Within r2SCAN, Cr3C (Cmcm, No. 63) is found to have a largest spin moment within a sphere of 1.81 μB.
Within r2SCAN, AuAlBi (P4/nmm, No. 129) is found to have a states at Fermi level with spin-orbit coupling of 0.36 per eV per atom.